Task: estimate the G0W0 with the Bethe-Salpeter equation (from r²SCAN) result for Y3AlO6 (Cmc2_1) (remark: estimated for the indirect exciton, with the direct one at 6.26 eV).
Answer: calculated Eg^opt (G0W0+BSE) 6.12 eV